First-principles data

| formula | symmetry | system | theory | result |
|---|---|---|---|---|
| trigonal K4Hf5O12 | P-3m1 | absolute temperature 600 K | r²SCAN | lattice thermal conductivity 2.2 W/(m K); isotopically pure lattice thermal conductivity 2.2 W/(m K); lattice thermal conductivity in 100 nm grains 2.0 W/(m K); lattice thermal diffusivity 0.82 mm²/s; isochoric heat capacity 2.72 MJ/(m³ K); heat capacity weighted anharmonic linewidth percent of frequency 6.4 |
| CaPdF6 | P-31c | at 300 K | r²SCAN | lattice thermal conductivity (a) 1.4 W/(m K); lattice thermal conductivity (b) 1.4 W/(m K); lattice thermal conductivity (c) 2.7 W/(m K) |
| Al2Se3 | Imm2 | at 600 K | r2SCAN+rVV10 | lattice thermal conductivity (a) 7.1 W/(m K); lattice thermal conductivity (b) 3.5 W/(m K); lattice thermal conductivity (c) 3.2 W/(m K) |
| orthorhombic Mg3V2O8 | Cmce | absolute temperature 600 K | r²SCAN | lattice thermal conductivity 4.8 W/(m K); isotopically pure lattice thermal conductivity 4.8 W/(m K); lattice thermal conductivity in 100 nm grains 3.8 W/(m K); lattice thermal diffusivity 1.4 mm²/s; isochoric heat capacity 3.40 MJ/(m³ K); heat capacity weighted anharmonic linewidth percent of frequency 3.3 |